Calculated properties

Q: What does r²SCAN give for an O-vacancy–2H complex near the interface of an Al2O3 overlayer on Al0.25Ga0.75N(0001) (0.8 Å into amorphous Al2O3 from interface 1 (Ga face, (0001), of Al0.25Ga0.75N)) (remark: one site in one model; a nearby site is lower; a lower state of another sort isn't counted; a lower structure may be missing; not checked against measurements)?
A: The binding energy of 2 H relative to free atoms (positive = bound), in charge state +2 before and after is 4.87 eV and the binding energy relative to 2 free H atoms (positive if bound), Fermi level at mid-gap of Al0.25Ga0.75N is 4.87 eV.

Task: estimate the r²SCAN result for complex of one oxygen vacancy and 2 hydrogen atoms near the a-HfO2/a-Al2O3 interface (distance from interface 1 into the amorphous Al2O3: 0.1 Å) (remark: one site in one model; a nearby site is lower; a lower state of another sort isn't counted; not checked against measurements).
Answer: binding energy of 2 H relative to free atoms (positive = bound), in charge state +1 before and after 4.48 eV

Task: estimate the HISS result for complex of one oxygen vacancy and 2 hydrogen atoms near the a-HfO2/a-SiO2 interface (distance from interface 1 into the amorphous HfO2: 1.2 Å) (remark: one site in one model; not checked against measurements).
Answer: binding energy of 2 H relative to free atoms (positive = bound), in charge state 0 before and after 5.90 eV and −ΔE for the capture of 2 free H atoms, E_F at the CBM of a-HfO2 5.90 eV

Q: What does r²SCAN give for complex of one oxygen vacancy and 2 hydrogen atoms near the a-ZrO2/a-Al2O3 interface (distance from interface 1 into the amorphous Al2O3: 0.1 Å) (remark: one site in one model; the defect moves or rebonds away from this site; not checked against measurements)?
A: The binding energy of 2 H relative to free atoms (positive = bound), in charge state +1 before and after is 3.44 eV and the −ΔE for the capture of 2 free H atoms, E_F at the CBM of a-ZrO2 is 5.54 eV.

Task: estimate the r²SCAN result for a complex of one nitrogen vacancy and 2 hydrogen atoms near the interface of Si3N4 on the polar surfaces of GaN (1.5 Å into amorphous Si3N4 from interface 1 (Ga face, (0001), of GaN)) (remark: one site in one model; the defect moves or rebonds away from this site; not checked against measurements).
Answer: binding energy of 2 H relative to free atoms (positive = bound), in charge state +1 before and after 5.86 eV, binding energy of 2 H relative to free atoms (positive = bound), in charge state -1 before and after 4.86 eV, binding energy relative to 2 free H atoms (positive if bound), Fermi level at mid-gap of GaN 5.86 eV and E_bind (positive = bound) referenced to 2 H atoms in vacuum, E_F = E_C of GaN 4.86 eV

Task: estimate the r²SCAN result for a Si vacancy with added 2 H near the interface of pseudomorphic Si0.75Ge0.25 on Si(001) (Si0.75Ge0.25 side of interface 1, d = 3.4 Å) (remark: one site in one model; a nearby site is lower; a lower state of another sort isn't counted; not checked against measurements).
Answer: binding energy of 2 H relative to free atoms (positive = bound), in charge state 0 before and after 6.03 eV, binding energy of 2 H relative to free atoms (positive = bound), in charge state -1 before and after 5.97 eV and energy released on binding 2 free H atoms, E_F = E_VBM of Si0.75Ge0.25 6.03 eV

Q: What does HSE06 give for an O vacancy with added 2 H near the interface of Hf0.5Zr0.5O2/SiO2 on Si(001) (0.1 Å into the amorphous SiO2 from interface 2, the first interface of SiO2 with Hf0.5Zr0.5O2) (remark: one site in one model; not checked against measurements)?
A: The binding energy of 2 H relative to free atoms (positive = bound), in charge state +2 before and after is 4.74 eV, the binding energy of 2 H relative to free atoms (positive = bound), in charge state 0 before and after is 6.00 eV, the E_b relative to 2 isolated H atoms (E_b > 0 if bound), E_F at the valence band maximum of Si is 4.74 eV, the energy gained on binding 2 isolated hydrogen atoms, Fermi level at mid-gap of Si is 5.12 eV and the dissociation energy into 2 free H atoms, Fermi level at the CBM of Si is 6.00 eV.